Formula  Space group  System  Functional  Remark  Result
SnPtGe  F-43m  -  hybrid DFT (HSE06)  -  calculated band gap 0.00 eV
hexagonal SnZrScC (11-20) surface  P6<sub>3</sub>mc  6.7 Å thin film  hybrid DFT (HSE06)  doubtful: it includes the strain energy of another functional's geometry  surface energy γ 1.88 J/m^2
tetragonal In<sub>2</sub>CoSc<sub>3</sub>  P4/mmm  neutral Co<sub>i</sub> center, 24-atom supercell, referenced to the pure elements  hybrid DFT (HSE06)  doubtful: it includes the strain energy of another functional's geometry  formation energy 1.96 eV
V3Ru2  P4/mmm  -  DFT (PBEsol)  -  C<sub>33</sub> 405.9 GPa; C<sub>44</sub> 85.33 GPa; Hill-averaged Poisson ratio 0.341; longitudinal wave speed c<sub>L</sub> in a polycrystal 6.531 km/s; isotropic aggregate V<sub>S</sub> 3.209 km/s; Debye temperature from elastic wave velocities 456.0 K